When trigonal CrFe2V6 (space group P-3m1, #164) is calculated with r2SCAN, the N_3d(E_F) of V in states/(eV·V atom) is 0.76, the N_3d(E_F) of Cr in states/(eV·Cr atom) is 0.48 and the N_3d(E_F) of Fe in states/(eV·Fe atom) is 0.47. When orthorhombic Ba2O5Ti2 (space group Imma, #74) is calculated with r2SCAN+U, the N_5d(E_F) of Ba in states/(eV·Ba atom) is 0.038, the N_3d(E_F) of Ti in states/(eV·Ti atom) is 0.23 and the N_2p(E_F) of O in states/(eV·O atom) is 0.023. We ran r2SCAN+U on trigonal BiNiNpO6 (space group P-31c, #163) and found that its E_f is -1.89 eV per atom. When orthorhombic B2GaSc2 (space group Cmmm, #65) is calculated with r2SCAN, the unscreened free-carrier plasma energy ħω_p is 4.07 eV, the unscreened plasma energy (minimum over polarisation directions) is 3.34 eV, the energy of the lowest plasmon mode is 17.83 eV, the percentage of solar radiation absorbed by an opaque slab is 49 %, the T_lum (film thickness 10 nm) is 31 % and the energy width ΔE of the hyperbolic window is 0.00 eV. We ran r2SCAN+rVV10 on hexagonal K6P4Re (space group P6_3mc, #186) and found that its Re–P nearest-neighbor distance is 2.27 angstrom and its K–P nearest-neighbor distance is 3.24 angstrom. We ran r2SCAN on cubic GeIrSr (space group P2_13, #198) and found that its density of states at the Fermi level is 0.71 per eV per atom. When RbAgCu2Br4 (space group I222) is calculated with r2SCAN+rVV10, the Cu–Br nearest-neighbor distance is 2.27 angstrom, the Ag–Br nearest-neighbor distance is 2.71 angstrom and the Rb–Br nearest-neighbor distance is 3.43 angstrom. We ran r2SCAN+rVV10 on triclinic C12H12Cl2CoN2 (space group P-1, #2) and found that its H–C nearest-neighbor distance is 1.08 angstrom, its N–C nearest-neighbor distance is 1.34 angstrom, its closest C–C contact distance is 1.38 angstrom, its N–Co nearest-neighbor distance is 1.99 angstrom and its Co–Cl nearest-neighbor distance is 2.22 angstrom. When C16H19BrN2O (space group P-1) is calculated with r2SCAN+rVV10, the electric field gradient V_zz at O is -14.9 ×10²¹ V/m², the O-site field-gradient asymmetry parameter is 0.26, the magnitude of the O quadrupole coupling constant is 9.25 MHz, the highest nuclear quadrupole resonance frequency of oxygen is 2.74 MHz, the electric field gradient V_zz at Br is 78.2 ×10²¹ V/m² and the Br-site field-gradient asymmetry parameter is 0.08. When monoclinic BiSc6Se5 (space group C2/m, #12) is calculated with r2SCAN, the absorption cross section per unit volume of a small sphere in water from 400 to 700 nm is 19 μm²/μm³ and the absorption cross section per unit volume of a small sphere in water from 700 to 1350 nm is 17 μm²/μm³. When tetragonal GaIrLaN (space group P4/nmm, #129) is calculated with r2SCAN, the plasma frequency ω_p is 3.14 eV, the Fermi velocity v_F (rms) is 4.36 ×10⁵ m/s, the bulk resistivity × electron mean free path is 23.0 ×10⁻¹⁶ Ω m², the ω_p,min is 2.24 eV, the max. plasma freq. is 3.51 eV and the resistivity–mean free path product along the best axis is 18.7 ×10⁻¹⁶ Ω m². When LaNi4ZnGa2 (space group R-3m) is calculated with r2SCAN, the unscreened free-carrier plasma energy ħω_p is 4.60 eV, the unscreened plasma energy (minimum over polarisation directions) is 3.81 eV, the energy of the lowest plasmon mode is 13.34 eV, the plasmonic quality factor −ε_1/ε_2 at 633 nm is 0.52, the percentage of solar radiation absorbed by an opaque slab is 35 % and the T_lum (film thickness 10 nm) is 31 %. When cubic HgMg3S4 (space group P-43m, #215) is calculated with GW (G₀W₀@r2SCAN), the calculated min. direct gap is 3.64 eV, the Z_VBM is 0.77, the quasi-particle pole strength at the conduction band bottom is 0.81, the calculated energy gap including spin-orbit interaction is 3.62 eV and the calculated smallest direct gap including spin–orbit coupling (SOC) is 3.62 eV. We ran r2SCAN on tetragonal Ir3NiP4Y2 (space group P-4m2, #115) and found that its real part of the relative permittivity at 633 nm is 0.81 and its imaginary permittivity ε″ at 633 nm is 12. We ran r2SCAN on orthorhombic BiIn3Zr12 (space group Pmmm, #47) and found that its closest Zr–Zr contact distance is 2.77 angstrom, its Zr–In nearest-neighbor distance is 3.14 angstrom and its Zr–Bi nearest-neighbor distance is 3.17 angstrom. When tetragonal HfSc2Zn5 (space group I4/mmm, #139) is calculated with r2SCAN, the mean Sc spin magnetic moment including the spin polarization it induces is 0.27 μ_B.